Calculated properties

MgScY (No. 107) was studied in DFT (PBEsol) (remark: without LO-TO splitting), where its top zone-centre optical mode equals 218 cm-1.